At the LC-ωPBE-D3(BJ)/SMD//B3LYP-D4 with no outer waters level, the aqueous conversion of [MoOF2(OH)3]²⁻ (octahedral, doublet) to [MoO2F2(OH)]²⁻ (trigonal bipyramidal, doublet) (balancing H2O in the liquid state) (remark: not checked against measurements) shows a change in standard Gibbs free energy at 25 °C of 4.3 kJ mol⁻¹.
According to HSE06 on r²SCAN geometries, an O atom (neighbours Ga at 1.80 Å (which has 3 O), Ga at 1.83 Å (4 O), Zn at 2.01 Å (4 O); 2.52 Å from the defect) at an O vacancy (charge +1; the missing O was bonded to 3 Ga; nearest metals Ga at 1.9 Å, Ga at 1.9 Å, Ga at 2.2 Å, Ga at 2.9 Å and Zn at 3.4 Å) in melt-quenched amorphous InGaZnO4 (quench rate 3 K/ps) (remark: not checked against measurements; a learned potential made the glass; this form is never the stable one in HSE06) has an isotropic component of the ¹⁷O hyperfine tensor of -44.0 MHz, a principal ¹⁷O hyperfine coupling constant of smallest magnitude of -31.0 MHz, a principal ¹⁷O HFCC (middle in magnitude) of -31.8 MHz and a largest-magnitude ¹⁷O A-tensor principal component of -69.2 MHz.
According to HSE06, Cu on Si's site in diamond cubic Si (space group Fd-3m) (charge -2, spin 1/2, about Cs symmetry, nucleus: Si with 4 Si at 2.36 to 2.37 Å, 5.72 Å from the atom with the most spin, mean of 2 alike) (remark: the isotropic part lacks core polarization) has a ²⁹Si isotropic hf coupling (Axx + Ayy + Azz)/3 of -29.6 MHz and an anisotropic part b of the silicon-29 hyperfine interaction (where A∥ = a + 2b) of -4.28 MHz.
According to ωB97X-D3(BJ), gaseous MgCp(NCO)⁺ (doublet, cation of: (cyclopentadienyl)(isocyanato)magnesium) has a q_Hirshfeld(Mg) of 0.76 e, a Hirshfeld charge on the Cp ligand of 0.62 e, a Hirshfeld charge on the isocyanato ligand of -0.38 e, a Hirshfeld ρs(Mg) of 0.06, a Hirshfeld spin on Cp of 0.93 and a Hirshfeld spin population on the isocyanato ligand of 0.01.
At the harmonic transition-state theory on rev-vdW-DF2 level, the surface step N(CH3)3* + O* → CH3N(CH2)CH3* + OH* on the (110) face of molybdenum (remark: this method missed its lab check on barriers) shows a log₁₀(k1/s⁻¹), forward step, per site with θ = 1 for each adsorbed reactant, T = 200 °C of -1.1, a log₁₀(k1/s⁻¹), forward step, per site with θ = 1 for each adsorbed reactant, T = 300 °C of 1.2, a log₁₀(k1/s⁻¹), forward step, per site with θ = 1 for each adsorbed reactant, T = 400 °C of 2.9 and a log₁₀(k_−1/s⁻¹), reverse step, per site with θ = 1 for each reacting adsorbate, T = 300 °C of 4.4.
At the rev-vdW-DF2//r²SCAN+rVV10 level, the reaction O-H* + RuO4 → O-RuO3(OH)* at a full inhibitor layer of 1,2,4-triazole (bound by triazole + OH* → C2H2N3* + H2O; 3.4 per nm²) on a-SiO2 with an OH site density of 4.1 sites/nm² (in-plane cell area 1.45 nm²) (remark: not checked against measurements; an unconfirmed saddle; one patch of a glass that a learned potential made; the slab has a lower form) shows an energy of the transition state with respect to the separated reactants of 1.22 eV, a transition-state energy relative to the adsorbed state of 1.60 eV and a ΔE‡ shift of the TS level by the inhibitor (inhibited − uninhibited, best site on each) of 0.51 eV.
According to DD-r²SCAN, cobalt in an interstitial position in monoclinic hafnium oxide (lowest formation energy configuration for each q) (remark: not checked against measurements) has a (+3/+2) defect level above the top of the valence band of 1.50 eV, a d(ET − EV)/dp, +3/+2 level of -6 meV/GPa and a pressure coefficient of the (+3/+2) transition level relative to the conduction band, as depth below the CBM of 14 meV/GPa.
At the r²SCAN-D4/SMD//B3LYP-D4 with 12 explicit outer waters level, the uptake of one C2H5NO2 molecule by [Ge(C2H4NO2)(OH)3(H2O)](aq) to produce [Ge(C2H4NO2)2(OH)2](aq) with loss of 2 H2O (ligand, in any protonation state: glycinate) (remark: not checked against measurements, and ωB97M-V/SMD's mean absolute error on binding constants is 1.8 log units) shows a decimal logarithm of the equilibrium constant K at 25 °C of 2.2.